{"compound": "wurtzite GaN", "space_group": "P63mc", "system": "Fe on Ga's site next to a vacancy of N, charge 0, spin 2, about Cs symmetry, nucleus: Ga with 3 N at 1.94 to 1.96 Å, 3.05 Å from the atom with the most spin, mean of 2 alike", "method": "r2SCAN on HSE06 geometries", "quadrupole coupling eQVzz/h of ⁶⁹Ga [MHz]": 31.2, "net spin on the atom (in its Voronoi cell) [electrons]": -0.021}